First-principles data

When self-trapped holes (a peroxide at charge +2) in amorphous Ga-Zn oxide (Ga:Zn = 2:1) is calculated with r2SCAN meta-GGA (remark: a learned potential made the glass; not checked against measurements, and a related check on crystals missed), the σ[ε(+2/0)] across sites at the VBM is 0.16 eV and the site-to-site standard deviation of the +2/0 thermodynamic transition level measured from the valence band maximum (sites at the valence band edge) is 0.20 eV.